DFT results

Calculations on a (101̄2)-oriented surface of trigonal CaLa₂Se₃ [No. 164] (top layer CaLa₂Se₃, then CaLa₂Se₃) with r2SCAN+rVV10 yield a tensile surface stress averaged over directions of 1.1 N/m. Calculations on a (101)-oriented surface of orthorhombic TiCoSi [No. 62] (top layer Si, then Ti) with r²SCAN yield a tensile surface stress averaged over directions of 0.6 N/m.